DFT results

1. monoclinic Ga$_{4}$Al$_{3}$P$_{3}$As$_{4}$ (space group Cm), neutral H in an interstitial position, 28-atom cell, chemical potentials of the pure elements: LDA (remark: doubtful: it includes the strain energy of another functional's geometry) formation energy 1.43 eV
2. orthorhombic Hf$_{2}$Zr$_{2}$Al$_{3}$ (space group Cmmm), neutral Hf on the Al site (site 1 of 2), 28-atom cell, chemical potentials of the pure elements: PBEsol formation energy 2.08 eV
3. tetragonal Ti$_{8}$GaC$_{4}$ (space group I4/m), neutral O in an interstitial position, 26-atom cell, chemical potentials of the pure elements: LDA (remark: doubtful: it includes the strain energy of another functional's geometry) formation energy -4.86 eV
4. trigonal Hf$_{3}$PdNiAuAl$_{3}$ (space group P3), neutral Pd on the Hf site, 27-atom cell, chemical potentials of the pure elements: r²SCAN+SOC (remark: doubtful: it includes the strain energy of another functional's geometry) formation energy 1.10 eV
5. Ti2Fe2IrRhAl2 (space group P-4m2), neutral Ir vacancy, 32-atom cell, from the pure elements: r2SCAN formation energy 4.30 eV
6. Ga7PAs4Sb2 (space group C2), neutral Sb vacancy (site 1 of 2), 28-atom cell, from the pure elements: r2SCAN formation energy 2.83 eV
7. KCu2TaSe4 (space group Pm), neutral Ta-on-Cu antisite (site 2 of 2), 32-atom cell, from the pure elements: HSE06 (remark: doubtful: it includes the strain energy of another functional's geometry) formation energy 1.35 eV
8. cubic BaY$_{2}$O$_{4}$ (space group Fd$\bar{3}$m), neutral vacant Ba site, 28-atom cell, chemical potentials of the pure elements: HSE06 (remark: doubtful: it includes the strain energy of another functional's geometry) formation energy 9.03 eV
9. monoclinic Ge$_{2}$Sb$_{4}$STe$_{7}$ (space group Cm), neutral vacant Te site (site 3 of 7), 42-atom cell, chemical potentials of the pure elements: PET-MAD-S 1.6 (machine-learned potential) (remark: doubtful: it includes the strain energy of another functional's geometry) formation energy 1.09 eV
10. tetragonal La$_{2}$Au$_{3}$AgAl$_{4}$ (space group P$\bar{4}$m2), neutral Au on the Al site (site 2 of 3), 30-atom cell, chemical potentials of the pure elements: r²SCAN+SOC (remark: doubtful: it includes the strain energy of another functional's geometry) formation energy 0.89 eV
11. tetragonal UIr$_{2}$Si$_{2}$ (space group I4/mmm), neutral vacant U site, 30-atom cell, chemical potentials of the pure elements: HSE06 (remark: doubtful: it includes the strain energy of another functional's geometry) formation energy 4.48 eV
12. Cs2LuAgCl6 (space group Fm-3m), neutral Cs-on-Ag antisite, 40-atom cell, from the pure elements: optB88-vdW (remark: doubtful: it includes the strain energy of another functional's geometry) formation energy -2.31 eV
13. rhombohedral Zr$_{4}$Co$_{7}$Ge$_{3}$Si$_{3}$ (space group R3m), neutral vacant Co site (12-fold site), 34-atom cell, chemical potentials of the pure elements: HSE06 (remark: doubtful: it includes the strain energy of another functional's geometry) formation energy 1.56 eV
14. monoclinic SrMg$_{7}$Al$_{5}$ (space group Cm), neutral Al on the Mg site (next to 4 Al, 9 Mg and 1 Sr), 26-atom cell, chemical potentials of the pure elements: PBEsol formation energy 0.16 eV
15. CuAl2-type Fe$_{2}$B, neutral B on the Fe site, iron-rich, 24 atoms/cell: PBEsol formation energy 2.85 eV
16. tetragonal RhPt$_{12}$In$_{3}$ (space group P4/mmm), neutral vacant Pt site (site 3 of 5), 32-atom cell, chemical potentials of the pure elements: PET-MAD-S 1.6 (machine-learned potential) formation energy 1.05 eV